According to MACE-MPA-0 (machine-learned potential), Co3CrS6 [R-3] has a formation energy of -0.46 eV per atom.
According to optB88-vdW, Zr2WHfSi4 [Pmm2] (constrained to the HfWTi2Si4 lattice) has a density of states within about 0.2 eV of the Fermi energy of 0.518 states/eV per atom.
At the r2SCAN level, MnFeSi4 [P4/mmm] shows a calculated band gap of 0.00 eV.
At the HSE06 level, Rh2IrSc [P4/mmm] shows a density of states within about 0.2 eV of the Fermi energy of 0.657 states/eV per atom and a mean carrier speed at the Fermi energy of 5.175 10⁵ m/s.
According to r2SCAN-L, RuCsO3 [R-3m] (remark: doubtful: the average over energy may be far from the value at the Fermi level itself, and can even change the other way) has a density of states within about 0.2 eV of the Fermi energy of 0.486 states/eV per atom.
According to PET-OMAD-S (machine-learned potential), Al6ScMg [P4/mmm] ((001)-plane biaxial strain: -1%) has a strain-induced change in total energy of 1.534 meV atom⁻¹ and an average of the two in-plane principal stresses (tension taken as positive) of -1.477 GPa.
According to PBEsol, CdAu4Hf [C2/m] has a θD from the mean sound velocity of 197.9 K.
According to PBEsol, Rh3Cr [Pmmn] has a formation energy of -0.12 eV per atom.